First-principles data

wet-chemical oxidation of the Ge-H bond in a GeH(SiH3)2-H cluster representing SiGe by aqueous ClO⁻, microsolvated by 3 additional waters, 1 mol/L etchant, concerted oxidation | ωB97M-V/SMD//B3LYP-D4 (remark: this method missed its lab check; B3LYP-D4 and ωB97M-V disagree, so the saddle may be misplaced; only the oxidant's O transfer was searched, and its Cl transfer may be much faster; ωB97M-V's barriers for Ge and SiGe are far above those from measured etch rates) | Gibbs energy barrier at 25 °C (largest rise from the reactants or any minimum reached first): 129.5 kJ/mol | log10 of the Eyring rate per bond in s⁻¹ (25 °C, 1 mol/L of etchant): -9.9 | log10 of the second-order Eyring rate constant per bond in L mol⁻¹ s⁻¹ (25 °C, dilute limit): -9.9